Computed values

With r2SCAN meta-GGA, we obtain for RuCoS$_4$ (space group P2$_1$/c) a mean Bader charge on cobalt atoms of 0.75 e, a mean Bader charge on ruthenium atoms of 0.69 e and a mean Bader charge on sulfur atoms of -0.36 e.